Simulation summary

In the lab, Sn (α) shows a band gap of 0.0 eV (300 K, direct). simple cubic Sn was studied in DFT-HSE06, where its calculated energy band gap equals 0.00 eV.